Simulation summary

compound, symmetry, system, theory, remark, result
gas-phase ligand-exchange reaction SiF4 + Zn(C2H5)2 → SiF3CH2CH3 + Zn(C2H5)F, -, -, PW6B95-D3(BJ)//ωB97X-D3(BJ), not checked against measurements, H(TS) − H(separated reactants) at 298 K on the singlet (S = 0) surface 68.6 kJ/mol
α-cristobalite SiO2(101) with 4.9 single silanols per nm², -, "reaction O-HfCl3* + HCOOH → O-HfCl2(O2CH)* + HCl (co-reactant's ligand exchange; following O-H* + HfCl4 → O-HfCl3* + HCl; the grafted Hf is bonded to one O and one OH of the surface), 1.63 nm² cell", transition-state theory on ωB97M-V//r2SCAN+rVV10, r2SCAN+rVV10 missed its lab check on barriers; the products lie above the transition state; the saddle may be that of another motion, "log10 of the surface reaction rate constant in s⁻¹, starting from the adsorbed state, at 400 °C 5.9"
TiAl3, "I4/mmm, No. 139", "Ag_Al, energetically preferred site among the inequivalent ones", RPBE on r2SCAN geometries, not checked against measurements, dissolution energy of Ag with elemental bulk Ag and Al as reference states 1.00 eV
InGaZnO4 in the amorphous state, -, "Zn atom (bonded to 4 O; to 5 O without the defect; 3.48 Å from the defect) at an O vacancy holding one H (charge +1; as H on metal; the missing O was bonded to 1 In, 1 Ga and 2 Zn; nearest metals Ga at 1.9 Å, Zn at 2.3 Å, Zn at 2.4 Å, In at 2.5 Å and Zn at 3.2 Å)", LAK on r2SCAN geometries, such values missed their lab check; a learned potential made the glass, ⁶⁷Zn quadrupolar coupling constant C_Q 12.9 MHz
bare (110) face of RuAl, -, "surface Ru atom (bonded to 6 Al and 4 Ru, and to I of the adsorbate; 0.1 Å above the adsorbate-free surface's top heavy atom; one of 5 alike) beside reacted SiI4 (split into ISi (on Ru) and 3 × I (on Ru)), coverage 1.00 × 10¹⁴ cm⁻²", RPBE ΔSCF on r2SCAN+rVV10 geometries, "its lab check passed, but had no case like this; other products may be lower", binding energy offset of the ruthenium 3d5/2 photoemission peak from the substrate's own peak 0.07 eV
HfB12, "Fm-3m, No. 225", -, rev-vdW-DF2, not checked against measurements, harmonic formation free energy at 200 °C -0.211 eV atom⁻¹; harmonic formation free energy at 300 °C -0.213 eV atom⁻¹; harmonic formation free energy at 400 °C -0.216 eV atom⁻¹
gaseous BMe3(PH3), -, name: trimethyl(phosphine)boron, ωB97M-V//ωB97X-D3(BJ), not checked against measurements; the ion is at best metastable; a dipole-bound anion wouldn't show in this basis, adiabatic electron affinity (anion is a weakly bound complex of fragments) -0.07 eV
sellaite (MgF2), -, O_i, r2SCAN with HSE06 band edges, a lower state may be missing, ZPL energy for electron capture by the 0 charge state 4.80 eV; reorganization energy for electron capture by the q = 0 defect 4.53 eV; mean phonon energy E_ph for capture of an electron by the 0 charge state 101 meV; lower-bound Huang-Rhys factor for capture of an electron by the defect with charge 0 44.7; classical barrier for electron capture by multiphonon emission at a center of charge 0 0.00 eV
clean tungsten (110) surface, -, "(cyclopentadienyl)tris(dimethylamido)hafnium adsorbed on a full inhibitor layer of 1,2,4-triazole (bound by triazole → C2H3N3*; 2.7 per nm²), simulation cell cross-section 1.48 nm²", transition-state theory on r2SCAN+rVV10, not checked against measurements; with estimated vibrations, "Arrhenius activation energy E_a,des for desorption of the intact molecule, T = 250 °C 1.10 eV; log10(ν_des / s⁻¹) for desorption of the intact molecule at 250 °C 19.1; common logarithm of k_des in s⁻¹ for the molecularly adsorbed species leaving intact at 150 °C 6.0; common logarithm of k_des in s⁻¹ for the molecularly adsorbed species leaving intact at 250 °C 8.6; common logarithm of k_des in s⁻¹ for the molecularly adsorbed species leaving intact at 350 °C 10.2"
LiAu3Sn4, "P6_3mc, No. 186", r2SCAN lattice parameters and atomic positions, HSE06 + Boltzmann transport with a constant mean free path, not checked against measurements, "transverse ordinary magnetoresistance Δρ/ρ_0 (three-axis mean, B × mean free path = 100 T·nm) 1.9 %; transverse ordinary magnetoresistance Δρ/ρ_0 (three-axis mean, B × mean free path = 1000 T·nm) 43 %; longitudinal Lorentz-force magnetoresistance Δρ/ρ_0 (three-axis mean, B × mean free path = 100 T nm) 0.66 %; longitudinal Lorentz-force magnetoresistance Δρ/ρ_0 (three-axis mean, B × mean free path = 1000 T nm) 8.9 %"
GaN, -, "v_Ga-B_Ga pair, charge -2, spin 1/2, about C1 symmetry, nucleus: Ga with 4 N at 1.94 to 2.00 Å, 3.25 Å from the atom with the most spin", HSE06, the isotropic part lacks core polarization, gallium-69 contact hyperfine constant -8.37 MHz; ⁶⁹Ga anisotropic hyperfine parameter b (A∥ = a + 2b) 0.62 MHz
Cl⁺ fragment ion production via e⁻ + GeOCl2 → GeOCl + Cl⁺ + 2e⁻ in the gas phase, -, -, PBE0-D3(BJ)//ωB97X-D3(BJ), not checked against measurements, thermodynamic threshold energy at 0 K 16.25 eV
amorphous HfO2 with 6.7 OH per nm², -, "methoxytrimethylsilane adsorbed, 1.19 nm² cell", r2SCAN+rVV10, not checked against measurements; one patch of a glass that a learned potential made, non-dissociative adsorption energy (negative if bound) -1.28 eV
"aqueous conversion of [Fe(C2H3O3)(H2O)4]²⁺ (octahedral, sextet, ligand bound by 1 alcohol O and 1 carboxyl O, protonated at carboxyl O) to [Fe(C2H4O3)(OH)(H2O)4]²⁺ (octahedral, sextet, ligand bound by 1 carboxyl O, protonated at alcohol O and carboxyl O)", -, "balanced by liquid water; ligand, in any protonation state: glycolate", ωB97M-V/SMD//B3LYP-D4 with no outer waters, not checked against measurements, standard ΔG at 25 °C 13.3 kJ/mol
the reaction cyclo[CH(SiH3)CHCHCHCH]* → (Cp)* + SiH3* on Si-terminated Mo3Si(110), -, -, harmonic transition-state theory on optB88-vdW//rev-vdW-DF2, the same calculation in rev-vdW-DF2 missed its lab check on barriers, "log10 of the forward rate constant in s⁻¹ at 200 °C 9.7; log10 of the forward rate constant in s⁻¹ at 300 °C 10.4; log10 of the forward rate constant in s⁻¹ at 400 °C 10.9; log10 of the site-normalized backward rate constant in s⁻¹ at unit coverages, 300 °C 9.4; log10 of the probability of reaction per surface impingement from the gas at 300 °C 0.0"
intermediate complex in the ligand exchange Ta(CH3)3Cl2 + BH3 → TaH(CH3)3Cl + BH2Cl in the gas phase, -, "singlet, both breaking and forming bonds present", ωB97X-D3(BJ), -, "ΔS(298 K, 1 bar) relative to separated reactants -171.5 J/(mol K); Ta···B separation in the additional bonding contact between the reactants 2.35 Å; Mayer bond order of the additional Ta–B bond between the two reactants 0.42; Ta···H separation in the additional bonding contact between the reactants 2.03 Å; Mayer bond order of the additional Ta–H bond between the two reactants 0.28; Hirshfeld partial charge summed over the first reactant's atoms 0.08 e"
the reaction Co(CO)4(g) + Si2H6(g) → CoSi2(s) + 4 CO(g) + 3 H2(g), -, -, r2SCAN+rVV10//rev-vdW-DF2, "this method missed its lab check, putting depositions too far uphill", "reaction energy from total electronic energies 0.71 eV; reaction free energy ΔG(T = 200 °C, p_i = 1 bar for each gas) -2.34 eV; reaction free energy ΔG(T = 300 °C, p_i = 1 bar for each gas) -2.92 eV; reaction free energy ΔG(T = 400 °C, p_i = 1 bar for each gas) -3.49 eV"
gaseous Si(NC4H8), -, name: (pyrrolidino)silicon, CCSD(T)//ωB97X-D3(BJ), not checked against measurements; a ground state's spin is unsure, AEA 0.19 eV; vertical electron detachment energy of the anion 0.42 eV
"clean (010)-oriented NiSi surface (Pnma convention, b shorter than a and c)", -, "F atom (bonded to C; one of 3 alike) of intact adsorbed CF3COOH, coverage 0.89 × 10¹⁴ cm⁻²", r2SCAN ΔSCF on r2SCAN+rVV10 geometries, "its lab check passed, but had no case like this; the thin slab distorts; the surface is metastable, as it has a lower form; at best metastable, as a reacted form is lower", "F 1s BE (vs. E_F, one-point calibration to experiment) 687.75 eV"
perovskite NdInO3, -, "stress-free, space group Pnma, pseudocubic axes a ≤ b ≤ c", PBEsol, the same calculation in PBEsol on the r2SCAN+rVV10 structure missed its lab check, optical dielectric constant ε_opt (E ∥ a) 4.70; ion-clamped dielectric constant along b 4.94; optical-frequency dielectric constant for E ∥ c 4.94
unimolecular decomposition of MoO2Cl(g) to MoO2(g) and Cl(g), -, -, CCSD(T)//ωB97X-D3(BJ), not checked against measurements; some of this molecule's thresholds have a large triples correction, "bond strength (BDE, 0 K) 4.60 eV"
CrB-type VB, -, -, r2SCAN (VASP), not checked against measurements, ballistic conductance per unit area across the (001) plane 0.611 ×10¹⁵ S/m²; ballistic conductance per unit area across the (100) plane 0.476 ×10¹⁵ S/m²; ballistic conductance per unit area across the (010) plane 0.604 ×10¹⁵ S/m²; ballistic conductance per unit area across the (110) plane 0.494 ×10¹⁵ S/m²; ballistic conductance per unit area across the (101) plane 0.526 ×10¹⁵ S/m²; ballistic conductance per unit area across the (011) plane 0.605 ×10¹⁵ S/m²
amorphous oxide with a metal composition of In:Ga:Zn = 2:3:1, -, "O atom (bonded to 3 Ga and 1 Zn at 1.85 to 2.22 Å), sample 1, generated by quenching, no defect introduced", LAK on r2SCAN geometries, such values missed their lab check; a learned potential made the glass, ¹⁷O QCC (C_Q) 3.19 MHz
otherwise H-terminated Si(001)-(2×1), -, "reaction SiH3Cl(g) → SiH2Cl* + H* (dissociative adsorption) at the two atoms of one dimer (bare Ge and bare Ge), periodic surface cell, 2.36 nm²", transition-state theory on HSE06-D3(BJ)//r2SCAN+rVV10, r2SCAN+rVV10 missed its lab check on barriers, "log10 of the reaction rate per free site in s⁻¹ from the gas at 1 Torr and 400 °C 2.3; log10 of the reaction rate per free site in s⁻¹ from the gas at 1 Torr and 600 °C 2.2; log10 of the reaction rate per free site in s⁻¹ from the gas at 1 Torr and 800 °C 2.3; log10 of the reaction rate per free site in s⁻¹ from the gas at 1 Torr and 1000 °C 2.3; log10 of the surface reaction rate constant in s⁻¹, starting from the adsorbed state, at 400 °C 9.5; log10 of the surface reaction rate constant in s⁻¹, starting from the adsorbed state, at 600 °C 10.1"
HfZrO4, "Pc, No. 7", "v_Hf, polar orthorhombic phase, Hf and Zr in alternate (001) planes, charge -1, spin 1/2, about C1 symmetry, nucleus: Zr with 7 O at 2.02 to 2.42 Å, 2.42 Å from the atom with the most spin", HSE06, the state is in doubt; the isotropic part is numerically unsure by about 3 MHz; the isotropic part lacks core polarization, ⁹¹Zr principal hyperfine coupling constant of smallest magnitude 2.37 MHz; ⁹¹Zr principal hyperfine coupling constant of intermediate magnitude -2.42 MHz; A(⁹¹Zr) principal value (largest in magnitude) 2.42 MHz
tetragonal BaTiO3, -, Mg_i, DD-RSH-CAM, the perfect host is probably unstable at 0 K; a lower state may be missing; a further charge may be stable; this method missed its lab check, q_max (stable charge states) 2 e; minimum stable charge state 0.00 e
AlH2(N(CH3)3) adsorbate on the Al/Rh-terminated (110) surface of RhAl, -, -, rev-vdW-DF2, -, net Bader charge of the adsorbate 0.89 e; ΔΦ (after minus before adsorption) at one adsorbate per 1.01 nm² -1.52 eV; ω_max of the adsorbate (harmonic) 3049 cm⁻¹
gas-phase reaction MoF5(SMe) → MoF5 + SMe, -, -, a collision-limit estimate on r2SCAN-D4//PBE0-D3(BJ), not checked against measurements, log10 of the upper limit to the high-pressure-limit rate constant (s⁻¹) at 200 °C 0.5; log10 of the upper limit to the high-pressure-limit rate constant (s⁻¹) at 300 °C 3.8; log10 of the upper limit to the high-pressure-limit rate constant (s⁻¹) at 400 °C 6.1
Ir, "Fm-3m, No. 225", "freestanding 0.95-nm-thick (110)-oriented thin film, 7-atomic-layer film with current flowing along [001] at 300 K", PBEsol + non-self-consistent spin-orbit coupling on rescaled r2SCAN geometries, not checked against measurements, ballistic electrical conductance per unit width with a rigid -0.2 eV shift of the Fermi level 13.1 G₀/nm; ballistic electrical conductance per unit width with a rigid -0.1 eV shift of the Fermi level 13.7 G₀/nm; ballistic electrical conductance per unit width with a rigid +0.1 eV shift of the Fermi level 12.5 G₀/nm; ballistic electrical conductance per unit width with a rigid +0.2 eV shift of the Fermi level 11.4 G₀/nm
La_Hf–V_O pair at the 180° domain wall lying in the (010) plane of the polar o-phase (Pca2₁) of Hf0.5Zr0.5O2, -, "unchanged tetragonal pattern, no offset of the polar layers, alternating (001) cation layers, defect complex of charge +1 at (0, 0, 0) and (-0.25, -0.25, -0.25) in the nonpolar parent's unit cell, 3-coordinated O site, one complex per 53 Å² of domain wall, wall propagating by O shifts within the same cation tetrahedron", HSE06 on r2SCAN+rVV10 geometries, not checked against measurements, "domain-wall propagation barrier in the absence of the defect, at equal wall area 0.145 eV"
"one Ne atom on free-standing monolayer 1H-WS2 with two S vacancies, one in each face and as close as they can be", -, -, rev-vdW-DF2 on r2SCAN+rVV10 geometries, "r2SCAN+rVV10 missed its lab check on the few such cases measured; bonds of the sheet break open; new bonds form within the sheet; partly strain, at r2SCAN+rVV10's lattice constant", ΔE_TS for permeation (vs. free gas) 6.77 eV; activation energy for permeation from the physisorbed state 6.83 eV
bare (100) face of TiN, -, "C atom (bonded to 2 H, C and S) of intact adsorbed BuSH, coverage 0.86 × 10¹⁴ cm⁻²", PBEsol ΔSCF on r2SCAN+rVV10 geometries, not checked against measurements; the hole is probably overscreened in this small cell, "core-level C 1s binding-energy shift (relative to C bonded to 2 H, C and S in gaseous BuSH, after adding the adsorbate-free surface's work function) -2.04 eV"